According to HSE06 + one-dimensional multiphonon theory, the H-H pair (H_i–H_i) in low quartz (silicon dioxide) (net magnetization 1 μB (q = -1), 0 μB (q = -2)) (remark: one charge is never the lowest (negative U); the pair isn't bound at some charges; one vibration describes it poorly; the repulsion is overstated; depends on where the coupling is taken; such values missed their lab check badly, and real capture can be far faster) has an electron capture cross section by direct multiphonon emission at 300 K for the defect in charge state -1 of 9.3e-21 cm², an electron capture cross section by direct multiphonon emission at 150 K for the defect in charge state -1 of 3.1e-22 cm², an electron capture cross section by direct multiphonon emission at 450 K for the defect in charge state -1 of 4.6e-20 cm², an electron capture coefficient Cn at 300 K by direct multiphonon capture, initial charge state -1 of 1.6e-13 cm³/s and an apparent activation energy for thermally activated electron capture, from σn(T) near 300 K, capture at charge -1 of 0.11 eV.
According to CCSD(T)//ωB97X-D3(BJ), the gas-phase dissociative electron attachment e⁻ + dmp → (CH3)2NCH2CH2CH + H⁻ (parent molecule: 3-dimethylaminopropyl radical) (remark: not checked against measurements; a ground state's spin is unsure) has a 0 K thermochemical threshold energy of 3.88 eV.
At the r²SCAN level, an O atom (bonded to 3 Ga; 3.81 Å from the defect) (the lower in shift of 2 such) at interstitial H (charge +1; as a hydroxyl; nearest metals Ga at 2.3 Å, Ga at 2.4 Å, Ga at 2.5 Å, Ga at 2.7 Å and Ga at 3.1 Å) in amorphous Ga2O3 (remark: not checked against measurements; a learned potential made the glass; without the cell's charged background, about 0.2 eV higher per unit of positive charge; with the core hole its sign may differ) shows an O 1s binding energy shift without final-state effects, relative to the O average in the defect-free film of -0.51 eV and an initial-state chemical shift of the O 1s XPS binding energy from the same atom's defect-free value of 0.04 eV.
At the r²SCAN level, an O atom (neighbours Ga at 1.87 Å (which has 5 O), Zn at 1.94 Å (4 O), Zn at 2.02 Å (5 O), Zn at 2.33 Å (5 O); 2.52 Å from the defect) at interstitial H (charge 0; as H on metal; nearest metals Zn at 1.8 Å, Zn at 1.8 Å, Zn at 2.1 Å, Zn at 2.4 Å and Ga at 3.0 Å) in a-In–Ga–Zn–O with cation ratio In:Ga:Zn = 1:3:6 (remark: a learned potential made the glass; the structure isn't a minimum in HSE06; this form is never the stable one in HSE06) shows a ¹⁷O isotropic hfcc of -15.2 MHz, a principal ¹⁷O HFCC (smallest in magnitude) of 1.1 MHz, an intermediate-magnitude principal component of the oxygen-17 hyperfine interaction of 1.2 MHz and a largest-magnitude principal value of the ¹⁷O hyperfine tensor of -47.9 MHz.
According to r²SCAN, the bcc molybdenum (110) junction with an approximately 5 Å thick melt-quenched TiN film at the interface (minimum-energy sample out of 3 small ones, bottom layer first, close-packed directions ∥) (remark: a learned potential made the glass; the film has reacted with the leads) has a net Bader charge per unit area of the lower Mo of 2.1 e/nm², a σ_Bader(TiN) of -4.9 e/nm² and a net Bader charge per unit area of the upper Mo of 2.8 e/nm².
According to ωB97X-D3(BJ), gaseous BO(OH) (name: hydroxooxoboron) has a net Hirshfeld charge on the B atom of 0.40 e, a q_Hirshfeld(terminal O on central B) of -0.40 e and a Hirshfeld charge on the hydroxyl group of -0.01 e.
According to scalar-relativistic PBE0, an isolated pair of neutral Rb and Bi atoms (lowest electronic state found, relative to the separate atoms) (remark: not checked against measurements; lacks spin-orbit coupling, which matters here) has an interatomic potential at 1.8 Å of 15.07 eV, an interatomic potential at 2 Å of 7.443 eV, an interatomic potential at 2.2 Å of 3.690 eV, an interatomic potential at 2.4 Å of 1.873 eV, an interatomic potential at 2.6 Å of 0.546 eV and an interatomic potential at 2.8 Å of -0.192 eV.
According to ωB97M-V//PBE0-D3(BJ), the gas-phase reaction Nb(vinyl)Cl4 → NbCl4 + vinyl (remark: not checked against measurements) has a bond strength as the dissociation enthalpy at T = 298 K of 185.8 kJ/mol, a ΔrG (298 K, 1 bar) of 134 kJ/mol, a ΔrG (500 K, 1 bar) of 100 kJ/mol and a ΔrG (700 K, 1 bar) of 66 kJ/mol.
At the CCSD(T)//ωB97X-D3(BJ) level, the dissociative attachment of a free electron to MoHF (gas phase, products MoH⁻ and F) (remark: not checked against measurements; a ground state's spin is unsure; spin-contaminated) shows a 0 K thermochemical threshold energy of 4.44 eV.
At the r2SCAN+rVV10 level, a bilayer of MoSSe (S-Mo-Se from the bottom) on MoSSe (Se-Mo-S from the bottom) midway between AbA BcB and AbA CaC stacking (stacking read from the bottom up, capitals denote anions, perpendicular displacement field D/ε0, positive from bottom to top, ions clamped) (remark: not checked against measurements) shows a total energy relative to the AbA BcB configuration in an applied out-of-plane field of -2 V/nm of 16.48 meV per unit cell, a total energy relative to the AbA BcB configuration in an applied out-of-plane field of -1 V/nm of 16.16 meV per unit cell, a total energy relative to the AbA BcB configuration in an applied out-of-plane field of -0.4 V/nm of 15.97 meV per unit cell, a total energy relative to the AbA BcB configuration in an applied out-of-plane field of 0 V/nm of 15.84 meV per unit cell, a total energy relative to the AbA BcB configuration in an applied out-of-plane field of 0.4 V/nm of 15.70 meV per unit cell and a total energy relative to the AbA BcB configuration in an applied out-of-plane field of 1 V/nm of 15.50 meV per unit cell.
At the r2SCAN+rVV10 level, single Ta atom on free-standing monolayer 1H-MoSe2 with a single Mo vacancy (adsorbed state, relaxed) (remark: this method missed its lab check) shows an out-of-plane distance from the center plane of the sheet of 0.00 Å.
According to GGA-PBEsol, randomly distributed substitutional Mo on Al sites in cubic ruthenium aluminide (RuAl) [Pm-3m, No. 221] (24% of Al sites, equivalent to 11.8 per 100 total lattice sites) has a r.m.s. atomic displacement √⟨u²⟩ relative to the lattice sites of 0.04 Å and a largest principal strain against the perfect crystal at equal volume (in any cell, uncertain by up to 2 points) of 0.1 %.
According to PBE0-D3(BJ)//ωB97X-D3(BJ), gaseous NbOBr2⁻ (triplet, anion of: dibromooxoniobium) (remark: the singlet is spin-contaminated, so the true gap may differ much) has a ΔE_elec(singlet − triplet) of 0.22 eV.
According to DD-RSH-CAM, a Cr-for-Sc substitution in monoclinic ordered Sc0.125Al0.875N [Cm, No. 8] (chemically ordered alloy) has a d_min(Cr–N), q = +2 of 1.77 Å, a magnitude of the Cr displacement from its lattice site for defect charge +2 of 0.03 Å, a d_min(Cr–N), q = +1 of 1.85 Å, a magnitude of the Cr displacement from its lattice site for defect charge +1 of 0.03 Å, a d_min(Cr–N), q = 0 of 1.94 Å and a magnitude of the Cr displacement from its lattice site for defect charge 0 of 0.02 Å.
At the r²SCAN level, an O atom (neighbours Ga at 1.93 Å (which has 4 O), In at 2.08 Å (5 O), In at 2.22 Å (6 O), In at 2.32 Å (6 O); 2.05 Å from the defect) at an O vacancy (charge +2; the missing O was bonded to 4 In; nearest metals In at 2.1 Å, In at 2.2 Å, In at 2.5 Å, In at 2.7 Å and Ga at 3.7 Å) in amorphous In-Ga-O with In:Ga = 1:1 (remark: not checked against measurements; a learned potential made the glass; without the cell's charged background, about 0.2 eV higher per unit of positive charge; with the core hole its sign may differ) shows an O 1s binding energy shift without final-state effects, relative to the O average in the defect-free film of 0.65 eV and an initial-state chemical shift of the O 1s XPS binding energy from the same atom's defect-free value of 0.68 eV.
According to HSE06 on r2SCAN+rVV10 geometries, α-PbO2-type TiO2 with 7 Sn for Ti in 8 formula units (one quasi-random cell, stress-free, space group C2) (remark: not checked against measurements; the α-PbO2-type cell's phonons weren't tested) has a calculated VBM–CBM gap of 3.74 eV.
According to PBE0-D3(BJ)//ωB97X-D3(BJ), the gas-phase dissociative electron attachment e⁻ + Ga(allyl)Me2 → Ga(allyl)Me + CH3⁻ (remark: not checked against measurements) has a 0 K thermochemical threshold energy of 3.14 eV.
According to RPBE//rev-vdW-DF2, MoCl5 on Si-terminated hexagonal MoSi2(10-11) (remark: the same calculation in rev-vdW-DF2 missed its lab check; the surface itself rearranges) has an adsorption energy E_ads (negative = bound) of -1.14 eV and a formation energy relative to Mo(s), HCl(g) and H2(g) of -1.63 eV.
At the r²SCAN level, Re-doped Σ5 (310)[001] symmetric tilt grain boundary of bcc Mo (Γ = 1/0.78 atoms/nm²) (remark: this method missed its lab check) shows a segregation energy at the most stable site, relative to a substitutional site in bulk Mo (negative = favorable segregation) of -0.16 eV.
At the ωB97M-V//PBE0-D3(BJ) level, the gas-phase reaction Ru(dmbd)(CO)3 → Ru(CO)3 + dmbd (dmbd: 2,3-dimethylbutadiene) (remark: not checked against measurements) shows a bond strength as the dissociation enthalpy at T = 298 K of 279.2 kJ/mol, a ΔrG (298 K, 1 bar) of 219 kJ/mol, a ΔrG (500 K, 1 bar) of 176 kJ/mol and a ΔrG (700 K, 1 bar) of 135 kJ/mol.
According to GGA-PBEsol, hexagonal Ga1 Sn3 Zr5 [P63/mcm, No. 193] (r2SCAN lattice parameters and atomic positions) has a ⟨vF⟩ of 3.20 ×10⁵ m/s.
According to GGA-PBEsol, V on Au(110) in pseudomorphic registry (remark: the same calculation in r2SCAN+rVV10 missed its lab check on wetting) has an incremental formation energy per atom of layer 1 vs. unstrained bulk metal (negative values indicate wetting) of 1.01 eV, a change in surface free energy from the first ML at 0 K, with the metal chemical potential set to the bulk metal of 1.37 J/m² and an overlayer-to-subsurface energy difference per atom, E_sub − E_surf, for the first ML capped by one substrate layer of -0.51 eV.
At the r2SCAN+rVV10 level, (Zn, W)-codoped w-AlN with Zn on 6.25% and W on 2.08% of cation sites (0 GPa, Al44Zn3WN48 quasirandom supercell, single configuration) shows a cell volume normalized per cation site of 21.08 Å³, a c/a lattice parameter ratio of 1.599 and a mean dimensionless internal parameter, u of 0.3825.
At the scalar-relativistic LDA level, an isolated pair of neutral Mo and Pd atoms (lowest electronic state found, relative to the separate atoms) (remark: not checked against measurements) shows an interatomic potential at 1.3 Å of 42.66 eV, an interatomic potential at 1.4 Å of 25.15 eV, an interatomic potential at 1.5 Å of 14.34 eV, an interatomic potential at 1.6 Å of 7.739 eV, an interatomic potential at 1.8 Å of 0.718 eV and an interatomic potential at 2 Å of -1.968 eV.
According to HSE06-D3(BJ)//r2SCAN+rVV10, the reaction Hf(acac)* + 3 F* → Hf vacancy + HfF3(acac)(g) at a top Hf atom (originally bonded to 6 F) on (100) HfF4 (simulation cell with a 1.52 nm² cross-section parallel to the surface) (remark: not checked against measurements) has an energy required for desorption of the etch product of 4.16 eV.
At the r2SCAN+rVV10//rev-vdW-DF2 level, TaF2* dissociation to TaF* + F* over ε-TaN(10-11) with N termination (remark: this method puts whole depositions too far uphill) shows a reaction energy for separately adsorbed reactants and products of -0.09 eV.
At the r2SCAN+rVV10 level, a freestanding polar orthorhombic (Pmn2_1) HfO2 (110) slab with 8 cation layers (indices defined for lattice constants 3.4, 5.1, 3.8 Å, nothing adsorbed) (remark: not checked against measurements) shows a CN_eff (cation layer 1 from the surface, two-face average) of 5.65, a CN_eff (cation layer 2 from the surface, two-face average) of 6.7, a CN_eff (cation layer 3 from the surface, two-face average) of 6.7 and a CN_eff (cation layer 4 from the surface, two-face average) of 6.7.
According to PBEsol ΔSCF on r2SCAN geometries, a Zn-for-Ti substitution in rutile (titania) (charge -2, atom: Ti with 6 O at 1.88 to 2.00 Å, 2.9 Å from the defect) (remark: such values missed their lab check, which had only other elements) has a change in titanium 2p binding energy from its perfect-crystal value of -0.15 eV.
According to PBE0-D3(BJ)//ωB97X-D3(BJ), the gas-phase dissociation WO2H(OiPr) → WO2H + OiPr (remark: not checked against measurements) has a bond dissociation energy (BDE) at 0 K of 5.03 eV.
According to r2SCAN ΔSCF, the H-Si pair (H_i–Si_Ge) in argutite (germanium oxide) (charge +1, atom: O with 1 H at 0.99 Å, 2 Ge at 2.02 Å and 1 Si at 2.04 Å, 1.0 Å from the defect) (remark: such values missed their lab check) has a change in oxygen 1s binding energy from its perfect-crystal value of 2.17 eV, an initial-state term of ΔEB(O 1s) (defective minus perfect crystal) of 1.91 eV and a final-state contribution to the O 1s core-level shift relative to the perfect crystal of 0.26 eV.
At the ωB97M-V//ωB97X-D3(BJ) level, the gas-phase dissociative ionization e⁻ + NiPr → CH3CHN + CH3⁺ + 2 e⁻ (parent molecule: isopropylnitrene) (remark: not checked against measurements) shows a 0 K thermochemical threshold energy of 10.60 eV.
According to optB88-vdW//rev-vdW-DF2, Ir(hfac)(CO) adsorbed on Ir(111) (hfac: hexafluoroacetylacetonate) (remark: the same calculation in rev-vdW-DF2 missed its lab check) has a formation energy w.r.t. Ir(s) + CH4(g) + H2O(g) + HF(g) + H2(g) of 10.06 eV.